Simulation summary

monoclinic Sc2HfO5 (C2/c); DFT-r2SCAN; average volume per atom 12.3 Å³ per atom
monoclinic Ga6Se5S (Cm); rVV10 (remark: doubtful: it relaxed to a cell whose proportions differ from the given one's by over 8%); formation energy per atom -0.59 eV atom⁻¹
monoclinic Ca5VO6 (C2/m), uniaxial [010] strain of -1%; r²SCANh (remark: not the ground state); magnetization M 0.25 Bohr magnetons per atom
monoclinic Ta2AsP (Cm); DFT-r2SCAN; calculated density 11.74 g/cm³; average nearest-neighbor distance 2.545 Å; unit-cell edge length a 12.04 Å; lattice parameter b 3.376 Å; lattice constant c 6.777 Å; angle between the a and c axes of the conventional cell 106.2 °
TePI (P3m1); r²SCAN+D3(BJ); ω_max(Γ) of the simulation cell 312.7 cm-1
orthorhombic WOF3 (Cmcm), (100) biaxial strain, ε_∥ = +2.4%, ε_⊥ = 0; rVV10; density of states within about 0.2 eV of the Fermi energy 0.898 states/eV per atom; E_strain 17.59 meV/atom; mean in-plane stress (negative in compression) 8.431 GPa
tetragonal MnCuAl (P4/nmm); DFT-PBEsol; compression modulus 178 GPa
LaCuO3 (R-3c); DFT-PBEsol; lowest q = 0 optical phonon frequency ν_opt (minus sign if imaginary) 51.94 cm-1
orthorhombic SrPtSn3 (Fmm2); optB88-vdW; density of states within about 0.4 eV of the Fermi energy 0.368 states/eV per atom
B7N4As3 (I-4m2); PET-OMat-S (machine-learned potential); lowest q = 0 optical phonon frequency ν_opt (minus sign if imaginary) 115.5 cm-1; directionally averaged lattice thermal conductivity κ_L at 300 K 34.17 W/m·K; lattice thermal conductivity perpendicular to the c axis at 300 K 44.78 W/m·K; average lattice thermal conductivity of the isotopically pure crystal at 300 K 34.88 W/m·K
orthorhombic W2IrPt (Pmm2); DFT-HSE06 (remark: doubtful: it includes the strain energy of another functional's geometry); formation energy per atom -0.32 eV atom⁻¹
hexagonal MoCu2 (P6/mmm); DFT-PBEsol; basal-plane ρλ 9.284 10⁻¹⁶ Ω m²; product of resistivity and electron mean free path along the c direction 6.098 10⁻¹⁶ Ω m²; Poisson's ratio from the Hill-averaged bulk and shear moduli 0.312; longitudinal wave velocity of the polycrystalline aggregate 5.839 km/s; isotropic aggregate V_S 3.053 km/s; Debye temperature derived from elastic moduli 437.0 K